Simulation summary

Gd1 I5 La3 Ru1 (space group P1); HSE; theoretical smallest direct band-gap energy E$_{g}$,dir: 0.41 eV
Ge1 O3 Sr2 (space group P2$_{1}$/c); r²SCAN; theoretical smallest direct band-gap energy E$_{g}$,dir: 3.12 eV
platinum dinitride (PtN$_{2}$) (space group Pa-3); HSE; theoretical smallest direct band-gap energy E$_{g}$,dir: 2.74 eV
Gd2 O5 Sr2 (space group Pbam); r²SCAN; theoretical smallest direct band-gap energy E$_{g}$,dir: 3.62 eV
As4 Ba3 Mn4 Te4 Zn3 (space group I-4m2); HSE; theoretical smallest direct band-gap energy E$_{g}$,dir: 1.22 eV; theoretical SOC-corrected band gap: 1.13 eV
Rb2NaMoO3F3 (space group R3m), no spin; HSE; theoretical smallest direct band-gap energy E$_{g}$,dir: 5.52 eV; ρ$_{calc}$: 4.11 g/cc
Cs4 Cu1 Ga1 Te4 (space group P-1); HSE; theoretical smallest direct band-gap energy E$_{g}$,dir: 1.80 eV
Co1 Cu1 F3 (space group C2/m); r²SCAN+U; theoretical smallest direct band-gap energy E$_{g}$,dir: 0.78 eV
Si1 Te3 (space group P4$_{1}$); r²SCAN+rVV10; theoretical smallest direct band-gap energy E$_{g}$,dir: 1.64 eV
N1 O5 P1 (space group Cc); HSE06+D3; theoretical smallest direct band-gap energy E$_{g}$,dir: 6.44 eV; ρ$_{calc}$: 2.15 g/cc
Cu1 Ni2 O5 Pt1 (space group P2/m); r²SCAN+U; theoretical smallest direct band-gap energy E$_{g}$,dir: 0.68 eV
LiCuTe (space group P4/nmm); HSE; theoretical smallest direct band-gap energy E$_{g}$,dir: 2.30 eV; theoretical SOC-corrected band gap: 1.79 eV